Formula & Space group & System & Method & Remark & Result \\
\hline
monoclinic Ba$_{5}$Ru$_{2}$O$_{9}$(O$_{2}$) & C2/c, monoclinic & (010) surface plane, top layer Ba (out of Ba$_{3}$Ru$_{2}$), then O, 4 O, Ba$_{2}$Ru$_{2}$ (out of Ba$_{3}$Ru$_{2}$) and 2 O & r2SCAN meta-GGA & - & isotropic part of the surface stress tensor (positive for tension) 0.3 N/m \\
spinel zinc aluminum sulfide & - & vacant S site (Va$_{S}$) & r²SCAN with HSE06 band edges & further charges may be stable & 0–0 transition energy for hole capture starting from charge state 0 1.98 eV; relaxation energy for hole capture in charge state 0 1.29 eV; average vibrational quantum for hole capture by a center of charge 0 20 meV; lower limit on the Huang–Rhys factor for hole capture by a center of charge 0 64.1; classical barrier for nonradiative hole capture in charge state 0 0.09 eV; PL peak position for radiative hole capture by the 0 charge state 0.69 eV \\
monoclinic Ag$_{2}$HgGeSe$_{3}$S & Cm, monoclinic & vacant Se site (Va$_{Se}$), 2a site at (0.68, 0, 0.22) & HSE06 hybrid DFT & further charges may be stable & (0/+2) CTL above the VBM 0.37 eV; (0/+2) CTL below the CBM 0.45 eV \\
rutile titanium(IV) oxide & P4$_{2}$/mnm, tetragonal & diffusion of interstitial vanadium, 5+ charge state & r2SCAN meta-GGA & In r2SCAN a form with the displaced host atom further from the guest, or the host further rearranged, lies up to 0.3 eV below the lowest compact form & migration energy barrier along the [0 0 1] direction 0.33 eV; upper bound for the barrier height of long-range 3-D migration 1.26 eV \\
rhombohedral magnesium monosulfide & R3m, rhombohedral & Al at the Mg position (Al$_{Mg}$), 3a site at (0, 0, 0.22) & r²SCAN with HSE06 band edges & further charges may be stable & N$_{unpaired}$ (q = +1) 0.00; N$_{unpaired}$ (q = 0) 1 \\
K2ZrGe2O7 & C2/c & N on O's site, site 4e at 0 0.14 0.25, in the growth that favours it most & r²SCAN with HSE06 band edges & further charges may be stable & formation energy ΔE$_{f}$ with the Fermi level at the center of the bandgap 2.14 eV \\
cubic Mg$_{3}$BiN & Pm$\bar{3}$m, cubic & Li at the Mg position (Li$_{Mg}$) & r²SCAN with HSE06 band edges & - & acceptor ionization energy (−1/0) 0.01 eV; (−1/0) CTL below the CBM 1.25 eV \\
rhombohedral MgHgSe$_{2}$ & R3m, rhombohedral & (11$\bar{2}$0) surface plane, top layer MgHgSe$_{2}$, then MgHgSe$_{2}$, from the bulk band edges & r²SCAN+rVV10 & - & ionization potential 5.7 eV \\